First-principles data

Mg2Cd3Te5 [Imm2], (100) surface, 4.6 Å film; r²SCAN; surface energy σ: 0.27 J m-2
PbS [P6$_{3}$/mmc], (11-20) facet, slab thickness = 8.1 Å; GGA-PBEsol; IP: 4.46 eV [experiment: PbS (Fm-3m): ionisation energy = 5 eV (photoemission threshold)]
ordered In$_{0.5}$Ga$_{0.25}$Al$_{0.25}$Te [I-42m], Cd$_\text{In}$, site fraction 1/8; N12 (remark: doubtful: it includes the strain energy of another functional's geometry); energy of substitution: 0.57 eV
NbNiGe$_{2}$ [P4/nmm]; HSE12s; net magnetic moment μ: 0.25 μB/atom
Sc6O5 [C2/m], neutral O vacancy (site 2 of 3), 33-atom cell, O-rich; r2SCAN+rVV10; energy of formation: 6.47 eV
A15 AlNb$_{3}$; r²SCAN; a-axis length: 5.183 Å [experiment: a = 5.187 Å (Cr3Si type, as cast)]
Cs2CuBrCl6 [I4/mmm], (100) surface, 15.0 Å film; r²SCAN; surface energy σ: 0.13 J m-2
ZnPt$_{2}$RhSc$_{4}$ [R-3m], (10-10) facet, slab thickness = 5.3 Å; HSE12s; electronic density of states near the Fermi level (within about 0.2 eV): 0.626 states/eV per atom